Computed values

formula; symmetry; system; theory; defect formation energy [eV]
As3CdCsZn3; #25; neutral As vacancy defect (next to 2 Cd and 2 Zn), 32-atom supercell, elemental reference states; PET-OMat-S (machine-learned potential); 1.05
UAsSb; P4/nmm; neutral Sb-on-As antisite, 24-atom cell, from the pure elements; PET-OMat-S (machine-learned potential); 1.07